## amorphous InGaZnO₄ quenched at 270 K/ps, O atom (bonded to 2 In and 1 Ga at 1.84 to 2.20 Å), defect-free, melt-quenched sample 2
LAK on r2SCAN geometries results
remark: such values missed their lab check; a learned potential made the glass
¹⁷O QCC (C_Q): 4.89 MHz